First-principles data

formula; space group; case; functional; remark; result
AuSbO2; R-3m; -1% biaxial strain in the (0001) plane; GGA-PBEsol; -; "energy difference ΔE with respect to the unstrained lattice 1.186 meV atom⁻¹; mean in-plane stress (negative in compression) -0.956 GPa"
Ba₂PtO₂F₂; #139; ε_biax = -2.4% in the (110) plane; r²SCAN; -; average volume per atom 17 A^3/atom
PtV2SnS8; P2/m; -; PBEsol+DMFT; -; "maximum PM-phase persistent d-shell moment 1.163 μB; instantaneous d-shell moment (maximum over sites) 2.012 μB; quasiparticle mass renormalization 1.972"
RhCoPtAl; #47; parallel spins; vdW-DF2; doubtful: it relaxed to a cell whose proportions differ from the given one's by over 8%; average volume per atom 15 A^3/atom